Ru1 Sn4 Zn1 (space group #140), neutral Sn on the Zn site, supercell size: 24 atoms
functional: HSE06
mean density of states in a window of roughly ±0.4 eV centred on E$_F$: 0.321 states/eV per atom

Ga2 In1 Ru1 Sc4 (space group #166), neutral Ru vacancy defect, supercell size: 32 atoms
functional: r²SCAN+rVV10+SOC
mean density of states in a window of roughly ±0.4 eV centred on E$_F$: 0.428 states/eV per atom